Sc₂Sr₃O₆ (I4/mmm) by HISS+SOC => calculated smallest valence-to-conduction band gap at the same k-point 4.707 eV
Sn₃Sr₂O₈ (C2/m) by PBEsol => enthalpy of formation -2.2 eV atom⁻¹
In5N2As2Sb (R3m) by PBEsol => average volume per atom 24 Å³/atom
Ruddlesden-Popper ZrBa₂O₄ (I4/mmm) by PET-MAD-S 1.6 (machine-learned potential) => orientation-averaged phonon thermal conductivity at 300 K 4.103 W/(m K), lattice thermal conductivity perpendicular to the c axis at 300 K 4.661 W/(m K), lattice thermal conductivity parallel to c (300 K) 2.987 W/(m K), average κL at 300 K (isotopically pure) 4.119 W/(m K)
MgSr₂I₆ (C2/m) by rVV10 => average volume per atom 42 Å³/atom
MoN₂ (P-6m2) by PBEsol => average volume per atom 9 Å³/atom
Ga₂Ru₂YC (P4/mmm) by LDA => enthalpy of formation -0.4 eV atom⁻¹
NaLi2AgSr2S4 (Cm) by PET-OMat-S (machine-learned potential) => bulk modulus B 43 GPa
SnZrFeLiO₆ (R3) by PBEsol (remark: not the ground state) => elastic stiffness coefficient c44 50.02 GPa, largest normal-mode wavenumber at the simulation cell's Brillouin-zone center 634.2 cm⁻¹, largest on-site spin moment 3.890 Bohr magnetons, mixing energy relative to LiFeSn₂O₆ and LiFeZr₂O₆ in the R3 structure 23.07 meV atom⁻¹, Poisson's ratio (Voigt–Reuss–Hill average) 0.315, aggregate compressional wave velocity VP 6.285 km/s
Ga₅IrY (P4/mmm) by vdW-DF3-opt2 => enthalpy of formation -0.5 eV atom⁻¹
SnPtS3Se (Cm), +3% uniaxial strain along [001] by r2SCAN+D3(BJ) => minimum optical phonon frequency ω_min at the Γ point (imaginary modes negative) 93.32 cm⁻¹
In₂MgSiO₆ (R-3) by HSE06 => largest normal-mode wavenumber at the simulation cell's Brillouin-zone center 750.5 cm⁻¹
SnB₂O₃H₂ (P31m) by SCAN+rVV10 => enthalpy of formation -1.6 eV atom⁻¹
Zr₂ScZn (P4mm), on the lattice of MgScZr2 by r2SCAN => phonon-limited basal-plane resistivity at 300 K 116.0 uOhm cm, c-axis resistivity due to electron-phonon scattering at 300 K 249.7 uOhm cm, λep 0.971, conduction-electron mean free path at 300 K 1.552 nm
SbTe₅ (P2/m), +1% biaxial strain in the (001) plane by PBEsol => average volume per atom 31 Å³/atom
Al₇Ni (C2/m) by r2SCAN => average volume per atom 15 Å³/atom